r²SCAN gives the S-on-Co substitutional defect at the Σ9 (221)/[1-10] symmetric tilt GB in CoSi2 (fluorite structure) (substitutional at the most compressed Co site, one solute per 1.27 nm²) (remark: not checked against measurements) an energy change on moving the solute from a substitutional site in bulk CoSi2 to the segregation site of 0.55 eV. r²SCAN predicts that C substituting for Si at the coincidence interface of Si-terminated CoSi2(111) with N-terminated wurtzite AlN(000-1) (substituting on the most compressed Si site, one solute atom per 1.10 nm², matched at 9:13 surface cells, rotated by 13.9°, AlN strained by 0.7% and 0.7%) (remark: not checked against measurements; an idealized interface, with no sites tried inside the AlN; may depend strongly on the coverage) has an energy change on moving the solute from a substitutional site in bulk CoSi2 to the segregation site of -0.35 eV. r²SCAN predicts that S replacing Co at the coincident-site interface formed by Si-terminated CoSi2(111) and Ta-terminated WC-type TaN(0001) (substituting on the most open Co site, one solute atom per 0.86 nm², matched at 7:12 surface cells, rotated by 10.9°, TaN strained by -2.2% and -2.2%) (remark: not checked against measurements; an idealized interface, with no sites tried inside the TaN) has an energy change on moving the solute from a substitutional site in bulk CoSi2 to the segregation site of 0.02 eV. GGA-PBEsol gives an atom of tin in place of silicon at the coincidence boundary between (0001)-oriented ruthenium and the Si-terminated (111) face of CoSi2 (areal solute density 1/0.86 nm⁻², commensurate 7:13 surface cells, θ = 5.2°, ε(Ru) = 2%, 2%) (remark: not checked against measurements; an idealized interface, with no sites tried inside the Ru) a minimum segregation energy over all sites, relative to a substitutional site in bulk CoSi2 (negative if bound) of -0.54 eV.